Calculations on gaseous HfF2 (name: hafnium difluoride) with binary-encounter-Bethe (BEB) theory on G0W0 levels//ωB97X-D3(BJ) (remark: not checked against measurements; the spin-orbit correction may lower a closed shell slightly too much) yield a k$_{iz}$ (Maxwellian, T$_{e}$ = 2 eV) of 7.5e-16 m³/s, a k$_{iz}$ (Maxwellian, T$_{e}$ = 3 eV) of 3.7e-15 m³/s, a k$_{iz}$ (Maxwellian, T$_{e}$ = 5 eV) of 1.6e-14 m³/s and a k$_{iz}$ (Maxwellian, T$_{e}$ = 10 eV) of 6.1e-14 m³/s.
Calculations on a Ga atom (bonded to 5 O; to 4 O without the defect; 2.64 Å from the defect) at interstitial H (charge -1; as a hydroxyl; nearest metals Zn at 2.6 Å, Zn at 2.6 Å, Zn at 2.6 Å, Ga at 2.6 Å and Zn at 2.8 Å) in amorphous 1:3:6 indium-gallium-zinc oxide with LAK on r2SCAN geometries (remark: such values missed their lab check; a learned potential made the glass; it may ionize in a larger cell; metals trap two of the electrons, and in HSE06 such forms are almost never as stable as charge +1; includes a lasting rearrangement of the glass) yield a ⁷¹Ga NMR quadrupolar coupling parameter C_Q of 11.1 MHz.
Calculations on the reaction MoO2(acac)2(g) + 4/3 BH3(g) → Mo(s) + 4/3 BH2OC(CH3)(CHC(CH3)(O))(g) + 10/3 CO(g) + 3 H2(g) (acac: acetylacetonate) with ωB97M-V with measured sublimation enthalpies (remark: this method missed its lab check) yield an enthalpy change of the reaction at 298 K of 0.71 eV.
Calculations on an O vacancy whose neighbors include 2 N in place of 2 O, near the interface of a-SiO$_{2}$ on a-InGaZnO$_{4}$ (0.3 Å into the amorphous SiO2 from interface 1) with hybrid DFT (HSE06) (remark: one site in one model; one charge is only metastable; the defect moves or rebonds away from this site; includes a wider rearrangement of the stack; this method missed its lab check) yield a (0/-1) charge transition level above the VBM of amorphous InGaZnO$_{4}$ of 4.96 eV and a (0/-2) charge transition level above the VBM of amorphous InGaZnO$_{4}$ of 3.76 eV.
Calculations on vanadium diffusion via vacancies in MoN (Pnma) (on Mo's site, paired with a vacancy of Mo, axes b < c < a) with PBEsol on r2SCAN geometries (remark: not checked against measurements; the perfect host can distort, which makes this less sure) yield a binding energy of the solute–vacancy pair (positive values mean binding) of -0.03 eV.
With r2SCAN molecular dynamics, we obtain for one impact of a neutral 15 eV Ar atom on pristine MgO(100) (incident along the normal, on a line that passes 1.09 Å from O at the top and 1.11 Å from Mg at the top, slab at 0 K, depths below the host's highest atom, negative above it) (remark: the total energy wasn't well conserved; one trajectory, not a mean) a PE gain (t = 74.7 fs) of 11.40 eV, a PE gain (t = 104.7 fs) of 7.20 eV, a PE gain (t = 122.7 fs) of 4.21 eV, a PE gain (t = 136.8 fs) of 5.38 eV, a PE gain (t = 151.4 fs) of 6.08 eV and a PE gain (t = 166 fs) of 5.09 eV.
With ωB97M-V//ωB97X-D3(BJ), we obtain for the reactant complex of the gas-phase protolysis MoCp2Cl2 + HI → MoCp2ClI + HCl (singlet) (remark: not checked against measurements) a ΔH(298 K) relative to separated reactants of -32.9 kJ/mol.
Calculations on the band of the Hf-Cl stretch of Cl bonded to Hf (2 modes per cell) at the reacting site after the step O-HfCl3* + tBuOH → O-HfCl2(OtBu)* + HCl (earlier: HfCl4 binds at O-H and loses Cl as HCl) on low-cristobalite SiO$_{2}$(101) (single-silanol coverage: 4.9 nm⁻²) (1.6 nm² cell) with rev-vdW-DF2 (remark: such values missed their lab check in r2SCAN+rVV10; the product may have lower forms; less sure, as it couples to atoms that were held) yield an intensity-weighted mean harmonic frequency of 351 1/cm.
Calculations on an N atom (in C2H8N, which has no bond to the surface; bonded to 2 H and 2 C; donating 2 H bonds to O) of reacted HNMe2 (turned into C2H8N (with H from the slab, with no bond to the surface)) on (0001) face of AlN with three quarters of its outermost aluminum atoms bound to OH and the remainder to H$_{2}$O (coverage 1.00 per nm²) with HSE06 ΔSCF on r2SCAN+rVV10 geometries (remark: not checked against measurements; the slab has an unscreened polarization field; the surface is metastable, as it has a lower form; other products may be lower) yield a N 1s core-level shift relative to N bonded to H and 2 C in gas-phase HNMe2 of 1.59 eV.
Calculations on a Zn atom (neighbours O at 1.96, 2.02, 2.03 and 2.29 Å; H at 1.84 Å; nearest metal Ga at 2.88 Å; 1.77 Å from the defect) at an O vacancy holding one H (charge +1; as H on metal; the missing O was bonded to 1 In, 2 Ga and 1 Zn; nearest metals Ga at 1.8 Å, Zn at 1.8 Å, In at 2.2 Å, Ga at 2.9 Å and In at 3.7 Å) in amorphous 2:1:1 indium-gallium-zinc oxide with DFT (r2SCAN) (remark: not checked against measurements; a learned potential made the glass; without the cell's charged background, about 0.2 eV higher per unit of positive charge; with the core hole its sign may differ) yield an initial-state Zn 1s core-level binding energy shift relative to the Zn average in the defect-free film of 0.61 eV and an initial-state ΔBE(Zn 1s) vs. the same atom without the defect of 0.28 eV.
Calculations on a C atom (in C4F4; bonded to 2 F and C, and to O of the surface) of reacted hexafluorobutadiene (split into C4F4 (on Hf and O) and 2 × F (on Hf)) on bare monoclinic HfO2(001) (coverage 0.95 per nm²) with PBEsol ΔSCF on r2SCAN+rVV10 geometries (remark: not checked against measurements; the surface is metastable, as it has a lower form; other products may be lower; less sure, as electrons probably drifted into a level that the hole pulls down) yield a C 1s binding energy minus that of C bonded to 2 F and C in gaseous C$_{4}$F$_{6}$ of 0.34 eV.
With r2SCAN+rVV10, we obtain for Rh_2 on Si(111) terminated with 1 ML CH$_{3}$, counted as one CH$_{3}$ per top Si atom (remark: this method missed its lab check; reactions weren't searched for, so a lower one may exist) an energy of the configuration with broken surface bonds relative to the lowest-energy intact one of 1.69 eV.
With hybrid DFT (HSE06), we obtain for O vacancy with added H near the amorphous Al$_{2}$O$_{3}$/amorphous SiO$_{2}$ interface (2.6 Å into the amorphous Al2O3 from interface 1) (remark: one site in one model; this method missed its lab check) a Fermi contact coupling of 27Al at the atom carrying the most spin, charge state 0 of 1426.6 MHz.
With r2SCAN ΔSCF on r2SCAN+rVV10 geometries, we obtain for a C atom (bonded to 2 F and C; C-F 1.30 Å, C-C 1.33 Å) of intact adsorbed hexafluorobutadiene on amorphous Al$_{2}$O$_{3}$ surface at a coverage of 7.2 F atoms per nm² (coverage 0.90 per nm²) (remark: its lab check passed, but had no case like this; one small patch, and a learned potential made the glass; the surface is metastable, as it has a lower form) a C 1s BE (vs. E$_{vac}$ of the adsorbate-free surface, one-point calibration to experiment) of 296.88 eV.
Calculations on a free-standing 0.93 nm diameter [001] nanowire of ZrSi2 (Cmcm) (15 atoms per repeat, as Zr5Si10) with DFT (r2SCAN) yield a fraction of bulk bonds broken in the ideal cut (bond cutoff 3.27 Å) of 28 % and a ratio of undercoordinated to total atoms N$_{uc}$/N$_{tot}$ for the ideal bulk truncation of 73 %.
With HSE06 on r2SCAN geometries, we obtain for a Zn atom (bonded to 5 O; 3.93 Å from the defect) at an O vacancy (charge 0; the missing O was bonded to 1 Ga and 2 Zn; nearest metals Ga at 1.5 Å, Zn at 1.5 Å, Zn at 1.9 Å, Ga at 3.0 Å and Zn at 3.3 Å) in gallium zinc oxide (amorphous, 1 Ga per 2 Zn) (remark: such values missed their lab check; a learned potential made the glass) a C_Q(⁶⁷Zn) of 28.3 MHz.